First-principles data

We ran r2SCAN shifted to the HSE06 gap on NaGaS2 [I-42d, tetragonal] and found that its real part of the refractive index at 589 nm with the electric field perpendicular to c is 2.20 and its index of refraction for c-polarized light (589 nm) is 2.14.